First-principles data

| crystal | system | theory | remark | result |
|---|---|---|---|---|
| amorphous In-Ga mixed oxide with a molar In-to-Ga ratio of 2:1 | In atom (neighbours O at 2.07, 2.11, 2.15, 2.15 and 2.16 Å; nearest metal Ga at 3.03 Å; 2.21 Å from the defect) at an O vacancy (charge +2; the missing O was bonded to 4 In; nearest metals In at 2.2 Å, In at 2.4 Å, In at 2.6 Å, In at 2.7 Å and In at 3.5 Å) | LAK on r²SCAN geometries | such values missed their lab check, which had only other elements; a learned potential made the glass | ¹¹⁵In C_Q 275 MHz; quadrupolar asymmetry 0.67 |
| amorphous In-Zn mixed oxide with a molar In-to-Zn ratio of 5:1 | In atom (bonded to 6 O at 2.09 to 2.50 Å), sample 6, generated by quenching, no defect introduced | r²SCAN with semicore states | such values missed their lab check, which had only other elements; a learned potential made the glass | ¹¹⁵In C_Q -276 MHz |
| amorphous In-Ga-Zn oxide (In:Ga:Zn = 3:2:1) | In atom (bonded to 5 O at 2.11 to 2.17 Å), defect-free, quenched sample 8 | r²SCAN with semicore states | such values missed their lab check, which had only other elements; a learned potential made the glass | ¹¹⁵In C_Q 245 MHz |
| In-Ga-Zn oxide (amorphous, 10:1:1 metal atomic ratio) | In atom (neighbours O at 2.06, 2.16, 2.19 and 2.25 Å; H at 1.76 Å; nearest metal Zn at 3.12 Å; 1.76 Å from the defect) at interstitial H (charge -1; as H on metal; nearest metals In at 1.8 Å, In at 2.8 Å, Zn at 2.9 Å, Ga at 3.2 Å and In at 3.2 Å) | LAK on r²SCAN geometries | such values missed their lab check, which had only other elements; a learned potential made the glass; usually not the lowest form at this charge; includes a lasting rearrangement of the glass | ¹¹⁵In C_Q -273 MHz; quadrupolar asymmetry 0.46 |
| amorphous In-Zn mixed oxide with a molar In-to-Zn ratio of 2:1 | In atom (bonded to 5 O; 2.57 Å from the defect) at interstitial H (charge +1; as a hydroxyl; nearest metals Zn at 2.4 Å, In at 2.6 Å, In at 2.8 Å, In at 2.9 Å and In at 3.0 Å) | LAK on r²SCAN geometries | such values missed their lab check, which had only other elements; a learned potential made the glass; the structure isn't a minimum in HSE06 | ¹¹⁵In C_Q -47 MHz |
| amorphous In-Ga oxide (In:Ga = 3:1) | In atom (bonded to 6 O; 2.53 Å from the defect) at an O vacancy (charge +2; the missing O was bonded to 2 In and 1 Ga; nearest metals Ga at 2.3 Å, In at 2.5 Å, In at 2.5 Å, Ga at 2.6 Å and In at 2.9 Å) | r2SCAN | such values missed their lab check, which had only other elements; a learned potential made the glass | ¹¹⁵In C_Q -277 MHz; quadrupolar asymmetry 0.46 |